Within PBEsol at r2SCAN's lattice, the complex formed by a silicon atom occupying an aluminum lattice site and a zirconium atom occupying an aluminum lattice site in wurtzite aluminum nitride (q = 0, point group C1) is found to have a minimum Si-N bond distance at the defect site of 1.715 Å.